First-principles data

1. Y3PBi2 [P-3m1]: N12 DOS near EF (about ±0.2 eV) 0.260 states/eV per atom
2. WSTe, neutral W-on-Te antisite defect (W_Te) in a sheet, 48-atom cell: GGA-PBEsol total spin magnetic moment of the cell 2 μB, highest spin moment of any atom 0.912 μB
3. Bi2O3 [P31c]: GGA-PBEsol electron band mass 0.32 m0
4. CuCo2Te4 [I41/amd], neutral Cu-on-Co antisite, 28-atom cell, from the pure elements: HSE (remark: doubtful: it includes the strain energy of another functional's geometry) defect formation energy 1.17 eV
5. Co2PtNi2Al5 [P4/mmm], (101) surface plane, 11.1 Å film: GGA-PBEsol WF 4.24 eV
6. Cs2SiH6 [P-3m1], (11-20) surface plane, 8.6 Å film: HSE calculated min. direct gap 2.626 eV
7. Hf2ZnIn [P4/mmm], (110) surface plane, 4.3 Å film: r2SCAN+SOC (remark: doubtful: it includes the strain energy of another functional's geometry) surface formation energy 1.61 J/m²
8. MnTe2 [Pa-3]: GGA-PBEsol cell parameter a 6.276 Å, mass per unit volume 8.333 g/cm³, mean nearest-neighbour distance 2.587 Å, min. internuclear distance 2.587 Å
9. MoIr3 [P63/mmc], In substituting for Mo, 1 in 6: r²SCAN ΔE_sub 1.01 eV
10. TiPtSi2 [Pmn21], (100) surface plane, 8.0 Å film: HSE (remark: doubtful: it includes the strain energy of another functional's geometry) surface formation energy 1.15 J/m²
11. Cd4HgZnTe6 [R3], neutral Te interstitial, 24-atom cell, from the pure elements: LDA (remark: doubtful: it includes the strain energy of another functional's geometry) defect formation energy 1.26 eV
12. Bi2Sb2Te3 [R-3m], (11-20) surface plane, 10.9 Å film: MS-B86bl (remark: doubtful: it includes the strain energy of another functional's geometry) surface formation energy 0.36 J/m²
13. Ge6SSeTe4 [P3m1], Sn-on-Ge substitution (Sn_Ge) (site 3 of 6), 4.17% Sn: HSE calculated largest spacing between adjacent energy levels near the Fermi level 0.551 eV, calculated energy gap between occupied and unoccupied states 0.551 eV
14. ZrRh2 [Pnma], (100) surface plane, 5.5 Å film: HSEsol DOS near EF (about ±0.2 eV) 0.507 states/eV per atom
15. BaSrZrMnO6 [F-43m]: LDA+U (remark: not the ground state) net spin moment 0.30 μ_B/atom
16. HfSc3Ge4Sb4 [I4mm]: PET-OMAD-S (machine-learned potential) compression modulus 84 GPa
17. ScCuSnS3 [Cmc21], (110) surface plane, 7.2 Å film: r2SCAN+SOC CBM depth below vacuum 3.72 eV
18. VB [Pnma]: GGA-PBEsol DOS near EF (about ±0.4 eV) 0.301 states/eV per atom
19. rock-salt ScS, Sn-on-Sc substitution (Sn_Sc), 1 in 16: GGA-PBEsol DOS near EF (about ±0.4 eV) 0.492 states/eV per atom
20. Rh2PtIn [P4/mmm], neutral vacancy on the Pt sublattice (V_Pt), 32-atom cell: r2SCAN+SOC DOS near EF (about ±0.4 eV) 0.872 states/eV per atom
21. YRhAu2 [I-4m2], neutral Y-on-Au antisite defect (Y_Au) (site 2 of 2), 32-atom cell: HISS DOS near EF (about ±0.4 eV) 0.293 states/eV per atom
22. Mg2Rh3Si [Cmmm], (010) surface plane, 19.0 Å film: r2SCAN+SOC calculated bandgap 0.00 eV
23. WCl4 [C2/m], neutral Cl interstitial, 40-atom cell, Cl-rich: HSE (remark: doubtful: it includes the strain energy of another functional's geometry) defect formation energy 1.53 eV
24. Zn3Mo2O9 [P21/m], Ag-on-Mo substitution (Ag_Mo) (site 2 of 2), 1 in 4: r²SCAN ΔE_sub 13.93 eV